LAK gives Tl₉ScY₂ (P3̄m1) (remark: doubtful: it includes the strain energy of another functional's geometry) an enthalpy of formation of 0.1 eV per atom.

GGA-PBEsol predicts that VSnO4 (Cmmm) has an enthalpy of formation of -2.0 eV per atom.